DFT results

KZn(HPO4)(H2PO4)·H2O (P-1, no. 2); DFT (r2SCAN); strongest infrared line: 2885 cm-1; strongest infrared line's intensity: 4126 km/mol; total infrared intensity: 19687 km/mol; highest polar longitudinal frequency: 3591 cm-1
La3AlO6 (Cmc21, no. 36); DFT (r2SCAN); strongest infrared line: 200 cm-1; strongest infrared line's intensity: 687 km/mol; total infrared intensity: 8387 km/mol; highest polar longitudinal frequency: 758 cm-1
C4H12Cu3Mo2N2O10 (P-1); r²SCAN+U+rVV10 and HSE06; strongest infrared line: 732 cm-1; strongest infrared line's intensity: 2946 km/mol; total infrared intensity: 12779 km/mol; highest polar longitudinal frequency: 3569 cm-1
KEuPdO3 (C2/m); PBEsol+U; strongest infrared line: 696 cm-1; strongest infrared line's intensity: 976 km/mol; total infrared intensity: 3590 km/mol; highest polar longitudinal frequency: 753 cm-1
O'3-sodium nickel oxide; r²SCAN+U and HSE06; strongest infrared line: 551 cm-1; strongest infrared line's intensity: 914 km/mol; total infrared intensity: 1691 km/mol; highest polar longitudinal frequency: 689 cm-1
In(TeO3)Br (P21/c, no. 14); r²SCAN+rVV10 and r²SCAN; strongest infrared line: 655 cm-1; strongest infrared line's intensity: 734 km/mol; total infrared intensity: 3940 km/mol; highest polar longitudinal frequency: 796 cm-1
BiTa3(PO4)6 (R3, no. 146); DFT (r2SCAN); strongest infrared line: 911 cm-1; strongest infrared line's intensity: 8637 km/mol; total infrared intensity: 47801 km/mol; highest polar longitudinal frequency: 1260 cm-1
lithium triniobate (Cm, no. 8); DFT (r2SCAN); strongest infrared line: 502 cm-1; strongest infrared line's intensity: 4543 km/mol; total infrared intensity: 20953 km/mol; highest polar longitudinal frequency: 1011 cm-1
Zn2FeTa2O8 (C2/c, no. 15); r²SCAN+U and HSE06; strongest infrared line: 637 cm-1; strongest infrared line's intensity: 1264 km/mol; total infrared intensity: 11878 km/mol; highest polar longitudinal frequency: 847 cm-1
CuAsP (P21/c, no. 14); DFT (r2SCAN); strongest infrared line: 350 cm-1; strongest infrared line's intensity: 11.4 km/mol; total infrared intensity: 52.8 km/mol; highest polar longitudinal frequency: 365 cm-1
rocksalt calcium sulfide (Fm-3m, no. 225); DFT (r2SCAN); strongest infrared line: 228 cm-1; strongest infrared line's intensity: 889 km/mol; total infrared intensity: 889 km/mol; highest polar longitudinal frequency: 350 cm-1; vs observed: zone-centre LO phonon = 342 cm⁻¹
Sm(OH)2Cl (Pnma, no. 62); DFT (r2SCAN); strongest infrared line: 574 cm-1; strongest infrared line's intensity: 576 km/mol; total infrared intensity: 2894 km/mol; highest polar longitudinal frequency: 3734 cm-1
Ba2(PO4)I (P21/c, no. 14); DFT (r2SCAN); strongest infrared line: 1051 cm-1; strongest infrared line's intensity: 869 km/mol; total infrared intensity: 3991 km/mol; highest polar longitudinal frequency: 1096 cm-1
Ba3SiS5 (Pnma); r²SCAN+rVV10 and r²SCAN; strongest infrared line: 549 cm-1; strongest infrared line's intensity: 665 km/mol; total infrared intensity: 3479 km/mol; highest polar longitudinal frequency: 577 cm-1
β-lanthanum scandium borate; DFT (r2SCAN); strongest infrared line: 1216 cm-1; strongest infrared line's intensity: 7763 km/mol; total infrared intensity: 22250 km/mol; highest polar longitudinal frequency: 1415 cm-1
SiAsS (P-1, no. 2); r²SCAN+rVV10 and r²SCAN; strongest infrared line: 431 cm-1; strongest infrared line's intensity: 766 km/mol; total infrared intensity: 1061 km/mol; highest polar longitudinal frequency: 550 cm-1
SrYCuSe2S (Cmcm); DFT (r2SCAN); strongest infrared line: 158 cm-1; strongest infrared line's intensity: 409 km/mol; total infrared intensity: 1699 km/mol; highest polar longitudinal frequency: 304 cm-1
CsK2Ho(PO4)2 (P-3m1, no. 164); DFT (r2SCAN); strongest infrared line: 972 cm-1; strongest infrared line's intensity: 5121 km/mol; total infrared intensity: 9369 km/mol; highest polar longitudinal frequency: 1170 cm-1
SrCaAs2 (P-62m, no. 189); r²SCAN+rVV10 and r²SCAN; strongest infrared line: 200 cm-1; strongest infrared line's intensity: 259 km/mol; total infrared intensity: 773 km/mol; highest polar longitudinal frequency: 237 cm-1
CuInSnSe4 (I-4, no. 82); r²SCAN+rVV10 and r²SCAN; strongest infrared line: 203 cm-1; strongest infrared line's intensity: 366 km/mol; total infrared intensity: 984 km/mol; highest polar longitudinal frequency: 238 cm-1
Li4P4O8N4H4·4H2O (P-1); DFT (r2SCAN); strongest infrared line: 3428 cm-1; strongest infrared line's intensity: 2800 km/mol; total infrared intensity: 26708 km/mol; highest polar longitudinal frequency: 3560 cm-1
rubidium tetraperoxotantalate (I-42m, no. 121); DFT (r2SCAN); strongest infrared line: 413 cm-1; strongest infrared line's intensity: 597 km/mol; total infrared intensity: 2277 km/mol; highest polar longitudinal frequency: 885 cm-1
orthorhombic tin selenide (Pnma, no. 62); r²SCAN+rVV10 and r²SCAN; strongest infrared line: 117 cm-1; strongest infrared line's intensity: 307 km/mol; total infrared intensity: 794 km/mol; highest polar longitudinal frequency: 190 cm-1
LiCa2SiN3 (P21/c, no. 14); DFT (r2SCAN); strongest infrared line: 636 cm-1; strongest infrared line's intensity: 651 km/mol; total infrared intensity: 6463 km/mol; highest polar longitudinal frequency: 950 cm-1